DFT results

Calculations on an O atom (bonded to 1 In, 1 Ga and 2 Zn; 2.92 Å from the defect) at an O vacancy holding one H (charge +1; as H on metal; the missing O was bonded to 2 Ga and 2 Zn; nearest metals Zn at 1.7 Å, Ga at 1.7 Å, Ga at 2.3 Å, Zn at 2.6 Å and Zn at 3.6 Å) in amorphous InGaZnO4 (a-InGaZnO4) with LAK on r2SCAN geometries (remark: such values missed their lab check; a learned potential made the glass) yield an electric quadrupole coupling constant C_Q of the O-17 nucleus of 3.11 MHz.